Simulation summary

When RhSb [#62] is calculated with r2SCAN meta-GGA, the electrons per atom (filled shells, Rh 4d) is 8.5, the band centre from the Fermi level (filled shells, Rh 4d) is -3.04 eV, the electrons per atom (filled shells, Sb 5s) is 1.6, the band centre from the Fermi level (filled shells, Sb 5s) is -10.43 eV, the electrons per atom (filled shells, Sb 5p) is 3.2 and the band centre from the Fermi level (filled shells, Sb 5p) is -4.43 eV.

When AuCaSrSb [#216] is calculated with r²SCAN+rVV10, the nearest neighbours (Ca–Au) is 3.31 Å, the nearest neighbours (Sr–Au) is 3.31 Å and the nearest neighbours (Sr–Sb) is 3.31 Å.